tetragonal BeZnSnGeP₄(100) slab (space group I-4, No. 82), 8.1 Å slab; DFT-r2SCAN; E_vac − E_VBM 5.1 eV
hexagonal Hf₂N₂S (space group P6₃/mmc, No. 194), arsenic dopant on a sulfur site, 1 out of 6; TPSS (remark: doubtful: it includes the strain energy of another functional's geometry); substitution energy 2.8 eV
VSi2, (0001) film, about 8 Å thick, with Ti for the outermost V; DFT-PBE (remark: doubtful); work function 3.6 eV
cubic Y₃InC (space group Pm-3m, No. 221); WC; calculated energy gap between occupied and unoccupied states 0.000 eV
monoclinic CoNiBr₄ (space group C2/m, No. 12), two-dimensional crystal, 1-layer; rev-vdW-DF2; formation energy per atom -0.5 eV/atom
rhombohedral GaS (space group R-3m, No. 166); PBE+D4 (remark: doubtful: it includes the strain energy of another functional's geometry); formation energy per atom -0.7 eV/atom; vs measured: GaS (P63/mmc): formation enthalpy = -194.1 kJ/mol (298 K)
monoclinic Al₂PAs(010) slab (space group Cm, No. 8), 7.9 Å slab; DFT-r2SCAN (remark: doubtful: it includes the strain energy of another functional's geometry); surface energy 0.9 J/m²
tetragonal CrTi₃ZrN₅(110) slab (space group I4mm, No. 107), 4.3 Å slab; DFT-PBEsol; density of states within about 0.2 eV of the Fermi energy 0.476 states/eV per atom; DOS spin polarization near E_F -7.96 %; largest single-site spin moment (m_max) 1.377 μ_B
tetragonal PtNi₂(110) slab (space group I4/mmm, No. 139), 9.3 Å slab; EAM (force field); surface energy 2.4 J/m²
monoclinic SbVSe₄ (space group P2/m, No. 10), two-dimensional crystal, 2-layer-thick film; DFT-PBE; density of states within about 0.2 eV of the Fermi energy 0.522 states/eV per atom; largest single-site spin moment (m_max) 0.724 μ_B
hexagonal Pt₂Si; DFT-r2SCAN; density of states within about 0.4 eV of the Fermi energy 0.186 states/eV per atom
hexagonal Be₂Mn(10-10) slab (space group P6₃/mmc, No. 194), 3.6 Å slab; DFT-PBE; work function 4.6 eV
orthorhombic IrPt(010) slab (space group Pmmn, No. 59), 9.6 Å slab; DFT-PBE; work function 5.6 eV
rocksalt KCl(001) slab, 9.4 Å slab; DFT-r2SCAN (remark: doubtful: it includes the strain energy of another functional's geometry); surface energy 0.1 J/m²; vs measured: surface energy = 0.11 J/m² ((001) face, extrapolated to 0 K, cleavage or contact angle)
cubic Al₃Ni (space group Pm-3m, No. 221); EAM (force field); incompressibility 142 GPa
1T-SnSSe, two-dimensional crystal, 5-layer-thick film; revPBE+D3(BJ); calculated direct gap E_g,dir 0.617 eV
C15 TiCo₂; DFT-PBE; density of states within about 0.4 eV of the Fermi energy 1.384 states/eV per atom
beta-NaFeO2-type LiGaS₂(010) slab, 7.9 Å slab; DFT (LDA); E_vac − E_CBM 3.8 eV
BAlN2 (space group Pmn21), (010) surface, 10.1 Å film; DFT-r2SCAN; E_vac − E_CBM 4.7 eV
NiCu (space group P-6m2); DFT-r2SCAN (remark: doubtful); largest single-site spin moment (m_max) 0.299 μ_B
trigonal Cd₂Hg₂SeTe₃(11-20) slab (space group P3m1, No. 156), 11.3 Å slab; DFT-PBEsol; E_vac − E_CBM 4.4 eV
CdHgS2 (space group Cm); Stillinger-Weber (force field); volume 25 A^3/atom
NbWMo2S8 (space group Pmm2), neutral S vacancy (next to 2 Mo and 1 Nb), 24-atom cell, from the pure elements; revTPSS (remark: doubtful: it includes the strain energy of another functional's geometry); ΔE_f 2.8 eV
monoclinic Zr₂TiPdSi₄ (space group Pm, No. 6), germanium dopant on a silicon site (next to 2 Pd, 5 Si, 2 Ti and 3 Zr), Ge doping level: 6.25%; AM05; density of states within about 0.4 eV of the Fermi energy 0.454 states/eV per atom
monoclinic HfZr₂TiS₆O₂ (space group C2, No. 5); DFT-PBEsol; volume 21 A^3/atom
tetragonal Ru₂Al₃(001) slab (space group I4/mmm, No. 139), 14.3 Å slab; BLYP; surface energy 0.8 J/m²
orthorhombic TiSnO₄ (space group Pmn2₁, No. 31), neutral missing tin atom, simulation box of 24 atoms; DFT-PBEsol; mean outward displacement of first-shell atoms from the defect site 0.132 Å; largest host-atom relaxation distance 0.317 Å
tetragonal CaMnBi₂(100) slab (space group P4/nmm, No. 129), 6.8 Å slab; DFT-PBE (remark: not the ground state); net magnetization 0.6 μB/atom
orthorhombic Zr₃CN₂(010) slab (space group Immm, No. 71), 9.3 Å slab; DFT-PBE; nearest-neighbor distance averaged over all atoms 2.220 Å; z_max − z_min of the slab's atomic positions 7.032 Å; shortest interatomic distance 2.122 Å
orthorhombic Mo₂NiB₂(010) slab, 4.5 Å slab; DFT-PBE; work function 5.0 eV
monoclinic Ta₃Ti₂C₅ (space group C2/m, No. 12), neutral missing tantalum atom (site 1 of 2), simulation box of 30 atoms; LAK; density of states within about 0.4 eV of the Fermi energy 0.204 states/eV per atom
zincblende CdTe (space group F-43m, No. 216); DFT-HSE06; calculated VBM–CBM gap 1.6 eV; vs measured: band gap = 1.45 eV (298 K)